Calculated properties

With HSE06+D3(BJ), we obtain for a two-dimensional crystal of Nb2S5SeW (Cm) (2-layer stack) (remark: doubtful) a work function Φ of 6.3 eV. Calculations on Hf3In4 (P4/mbm) with PET-MAD-S 1.6 (machine-learned potential) yield a formation energy of -0.1 eV/atom. With rVV10, we obtain for an In_Tl center (next to 3 S) in ClSTl3 (C2/m) (site fraction 1/18) a substitution energy of -0.1 eV. With DFT-PBEsol, we obtain for a slab model of the (100) surface of AsCoHfZr (≈10-Å-thick layer with the outermost As substituted by Sb, indices in the ordered crystal's lattice basis) a mean distance to the closest neighbouring atom of 2.544 Å, a thickness excluding van der Waals radii of 9.405 Å and a distance from a substituted site to the nearest host atom in the film of 2.635 Å. With PET-OMat-S (machine-learned potential), we obtain for Co4Mn(110) (I4/m) (7.7 Å thick layer) a γ_surf of 2.7 J m⁻². With MS0, we obtain for a Na_Hf center in GeHf2 (I4/mcm) (site fraction 1/16) a density of states within about 0.4 eV of the Fermi energy of 0.593 states/eV per atom. Calculations on a Se_As center (site 6 of 6) in AlAs3BGa (Pm) (site fraction 1/24) with DFT-PBEsol (remark: doubtful) yield a ⟨d⟩ from the doped site to its 2 NNs of 2.222 Å. With TM, we obtain for Sn substituting for Hf in rock-salt HfC (Fm-3m) (1 in 16) a density of states within about 0.4 eV of the Fermi energy of 0.153 states/eV per atom. With HSE06+D3(BJ), we obtain for an O_i^{0} center in CaCdI4 (C2/m) (36-site supercell) a theoretical width of the largest electronic gap close to EF of 3.104 eV and a theoretical energy gap between occupied and unoccupied states of 3.104 eV. With TASK, we obtain for Ag2B2SSe3 (P1) a median optical transition energy of 6.191 eV. Calculations on a slab model of the (100) surface of Co3Ru2 (parent-cubic {211} orientation, thickness of about 11 Å, with replacement of the outermost ruthenium by copper) with DFT-HSE06 yield a total magnetic moment per atom of 1.5 μB/atom. Calculations on CuGaSn (R-3m) with HISS yield a theoretical VBM–CBM gap of 0.0 eV.